First-principles data

r2SCAN+rVV10 gives the O$_{3}$SnTi (010) surface (No. 11) (film thickness 7.5 Å) a surface energy γ of 0.70 J/m^2.
WC gives the NNb (110) surface (No. 109) (film thickness 7.1 Å) (remark: doubtful: it includes the strain energy of another functional's geometry) a surface energy γ of 3.09 J/m^2.
r²SCAN gives the (110) surface of NbReS2Te2 (Imm2) (10.2 Å film) (remark: doubtful: it includes the strain energy of another functional's geometry) a surface energy γ of 0.44 J/m^2.
PET-OMat-S (machine-learned potential) predicts that the CrB-type GeY (110) surface (film thickness 11.8 Å) has a surface energy γ of 1.30 J/m^2.
r2SCAN+rVV10 predicts that the PdTi$_{5}$ (110) surface (No. 123) (film thickness 8.2 Å) has a surface energy γ of 2.04 J/m^2.
MS-PBEl predicts that the H$_{3}$NaO$_{3}$Zn (110) surface (No. 106) (film thickness 7.6 Å) (remark: doubtful: it includes the strain energy of another functional's geometry) has a surface energy γ of 0.53 J/m^2.
HSE predicts that the (11-20) surface of TaWMo2C4 (P3m1) (4.4 Å film) (remark: doubtful: it includes the strain energy of another functional's geometry) has a surface energy γ of 3.66 J/m^2.
GGA-PBEsol gives the InNi$_{2}$PdSb (11$\bar{2}$0) surface (No. 156) (film thickness 8.4 Å) a surface energy γ of 1.20 J/m^2.
GGA-PBEsol predicts that the PdSr$_{2}$ (001) surface (No. 62) (film thickness 9.6 Å) has a surface energy γ of 0.44 J/m^2.
LDA predicts that the ordered In$_{0.5}$Ga$_{0.5}$P$_{0.75}$As$_{0.25}$ (11$\bar{2}$0) surface (No. 156) (film thickness 10.1 Å) (remark: doubtful: it includes the strain energy of another functional's geometry) has a surface energy γ of 0.63 J/m^2.
WC predicts that the Ag$_{2}$Au (100) surface (No. 71) (film thickness 10.0 Å) (remark: doubtful: it includes the strain energy of another functional's geometry) has a surface energy γ of 1.18 J/m^2.
r2SCAN+D4 gives the CsNaTe (100) surface (No. 129) (film thickness 13.1 Å) (remark: doubtful: it includes the strain energy of another functional's geometry) a surface energy γ of 0.33 J/m^2.
LDA predicts that the (11-20) surface of LaSeF (P63/mmc) (8.4 Å film) (remark: doubtful: it includes the strain energy of another functional's geometry) has a surface energy γ of 0.93 J/m^2.
PET-OMat-S (machine-learned potential) gives the (10-10) surface of Ti6BP2 (P-62m) (22.6 Å film) a surface energy γ of 1.99 J/m^2.
HSE predicts that the Cu$_{4}$GaPd$_{7}$ (10$\bar{1}$0) surface (No. 164) (film thickness 11.0 Å) (remark: doubtful: it includes the strain energy of another functional's geometry) has a surface energy γ of 1.44 J/m^2.
GGA-PBEsol gives the (10-10) surface of CdHgS2 (R-3m) (4.7 Å film) a surface energy γ of 0.52 J/m^2.
r2SCAN+D3(BJ) predicts that the C$_{8}$La (10$\bar{1}$1) surface (No. 191) (film thickness 12.7 Å) has a surface energy γ of 1.55 J/m^2.
GGA-PBEsol predicts that the (10-10) surface of Mg3RhAg2 (P-3m1) (11.8 Å film) has a surface energy γ of 1.35 J/m^2.
PET-OMat-S (machine-learned potential) gives the CdPb$_{4}$S$_{5}$ (110) surface (No. 79) (film thickness 19.4 Å) a surface energy γ of 0.19 J/m^2.
HSEsol gives the AlCoNb (010) surface (No. 62) (film thickness 3.9 Å) (remark: doubtful: it includes the strain energy of another functional's geometry) a surface energy γ of 2.38 J/m^2.
GGA-PBEsol gives the CrRh$_{3}$ (0001) surface (No. 194) (film thickness 6.3 Å) a surface energy γ of 2.68 J/m^2.
TM gives the CuHfPd$_{2}$ (110) surface (No. 123) (film thickness 9.4 Å) (remark: doubtful: it includes the strain energy of another functional's geometry) a surface energy γ of 1.81 J/m^2.
GGA-PBEsol predicts that the H$_{2}$HfTe (11$\bar{2}$0) surface (No. 160) (film thickness 5.3 Å) has a surface energy γ of 0.83 J/m^2.
optPBE-vdW gives the BrF$_{6}$K (11$\bar{2}$0) surface (No. 166) (film thickness 7.7 Å) (remark: doubtful: it includes the strain energy of another functional's geometry) a surface energy γ of 0.22 J/m^2.
PET-OMAD-S (machine-learned potential) predicts that the CdO$_{2}$Sn (110) surface (No. 11) (film thickness 8.3 Å) has a surface energy γ of 0.40 J/m^2.
WC predicts that the Cu$_{2}$MnS$_{4}$Si (100) surface (No. 121) (film thickness 5.3 Å) (remark: doubtful: it includes the strain energy of another functional's geometry) has a surface energy γ of 0.63 J/m^2.
SG4 predicts that the (110) surface of Mg5Ag4Cu (P4/mmm) (9.1 Å film) (remark: doubtful: it includes the strain energy of another functional's geometry) has a surface energy γ of 1.06 J/m^2.
LDA predicts that the SrTe (10$\bar{1}$0) surface (No. 194) (film thickness 4.0 Å) (remark: doubtful: it includes the strain energy of another functional's geometry) has a surface energy γ of 0.46 J/m^2.
r2SCAN+rVV10 predicts that the (10-10) surface of Nb2V3Al (P63/mmc) (8.4 Å film) has a surface energy γ of 2.87 J/m^2.
r²SCAN gives the As$_{2}$B$_{5}$PSb$_{2}$ (010) surface (No. 44) (film thickness 3.5 Å) a surface energy γ of 0.98 J/m^2.
HSE gives strontium iron molybdate(100) (I4/m) (5.5 Å thin film) (remark: doubtful: it includes the strain energy of another functional's geometry) a surface energy γ of 0.78 J/m^2.
HSE predicts that the Al$_{2}$Fe$_{3}$Ge (10$\bar{1}$0) surface (No. 194) (film thickness 12.6 Å) (remark: doubtful: it includes the strain energy of another functional's geometry) has a surface energy γ of 1.52 J/m^2.